amorphous In-Ga-Zn oxide (In:Ga:Zn = 3:1:2), O atom (bonded to 2 In and 1 Ga; to 3 In and 1 Ga without the defect; 2.38 Å from the defect) at an O vacancy (charge +2; the missing O was bonded to 2 In, 1 Ga and 1 Zn; nearest metals In at 2.0 Å, Ga at 2.1 Å, In at 2.6 Å, Zn at 2.8 Å and Zn at 3.2 Å) by DFT (r2SCAN) (remark: not checked against measurements; a learned potential made the glass; includes a lasting rearrangement of the glass; without the cell's charged background, about 0.2 eV higher per unit of positive charge; with the core hole its sign may differ) => initial-state O 1s binding energy relative to the average for oxygen in the defect-free film 0.29 eV, initial-state O 1s core-level binding energy shift relative to the same atom in the defect-free structure 0.33 eV
surface reaction Al(CH3)3_ads → Al(CH3)2_ads + CH3_ads on Mo(110) with an I precoverage of 5.3 × 10¹⁴ atoms/cm², lateral cell area: 1.12 nm² by RPBE//rev-vdW-DF2 (remark: getting through the layer probably has a higher barrier; DFT didn't follow the whole path; the reactant is unbound in this method, so this means little) => forward barrier E_a,fwd, referenced to the adsorbed reactant 1.29 eV
gaseous MgCp(tBu), name: (tert-butyl)(cyclopentadienyl)magnesium by binary-encounter-Bethe (BEB) theory on G0W0 levels//ωB97X-D3(BJ) (remark: not checked against measurements) => electron-impact ionisation rate coefficient for Maxwellian electrons at kT = 2 eV 1.2e-15 m³/s, electron-impact ionisation rate coefficient for Maxwellian electrons at kT = 3 eV 7.9e-15 m³/s, electron-impact ionisation rate coefficient for Maxwellian electrons at kT = 5 eV 4.4e-14 m³/s, electron-impact ionisation rate coefficient for Maxwellian electrons at kT = 10 eV 2.1e-13 m³/s
amorphous Ga-Zn oxide (Ga:Zn = 1:5), Zn atom (neighbours O at 1.94, 1.96 and 2.02 Å; H at 1.73 Å; nearest metal Zn at 2.89 Å; 1.73 Å from the defect) at an O vacancy holding two H (charge +2; as one H on metal and a hydroxyl; the missing O was bonded to 4 Zn; nearest metals Zn at 1.9 Å, Zn at 2.0 Å, Zn at 2.4 Å, Zn at 2.7 Å and Zn at 3.5 Å) by DFT (r2SCAN) (remark: such values missed their lab check; a learned potential made the glass) => electric quadrupole interaction constant C_Q(⁶⁷Zn) -10.9 MHz, quadrupolar asymmetry 0.59
hydroxylated monoclinic HfO2(-111), with 2.3 terminal OH, 2.3 bridging OH and 2.3 H2O per nm², C atom (in C2H6In; bonded to 3 H and In; one of 2 alike) of the adsorbed product of the step O-H* + InMe3 → O-InMe2* + CH4, coverage 0.76 per nm² by PBEsol ΔSCF on r2SCAN+rVV10 geometries (remark: its lab check passed, but had no case like this; the product may have lower forms) => E_B(C 1s) (adsorbate-free surface E_vac = 0, calibrated to one experimental line) 288.83 eV
α-quartz SiO2(10-10) with 7.6 vicinal silanols per nm², after replacing 0.8 OH per nm² by Cl, 1.31 nm² cell by RPBE//r2SCAN+rVV10 => vacuum-level shift ΔE_vac from the unmodified surface, with the slab-interior potential as reference 0.07 eV
sphalerite-type AlN with Zn and Mo occupying 25% and 8.33% of the cation sublattice, respectively, fully relaxed Al32Zn12Mo4N48 supercell, one special quasi-random structure by DFT (PBEsol) (remark: not checked against measurements; an electronic state is unsure; a structure has almost no gap, so the k-mesh may be too coarse) => energy above the wurtzite phase -27.3 meV per formula unit
interstitial H near the interface of monoclinic HfO2(001) on amorphous SiO2, 0.2 Å into the amorphous SiO2 from interface 2, bonded to 1 O at charge +2, bonded to 1 Hf + 1 Si at charge -1 by TASK (remark: one site in one model; the same calculation in HSE06 missed its lab check) => (+1/-1) charge transition level above the VBM of monoclinic HfO2 3.52 eV